{"formula": "additional Ar atom in a-Ti35Al15N50", "case": "averaged over cells", "xc": "DFT (r2SCAN)", "remark": "not checked against measurements; a site's energy may be too low, if the glass itself settled; a cell of the glass isn't fully settled; a most stable site has a host atom moved to another place, and a lower one may have been missed; the glass itself settled at a site, which makes this unsure; a learned potential made the glass", "zero-point correction to the solution energy at the most stable site (from Ar gas) [eV]": 0.04}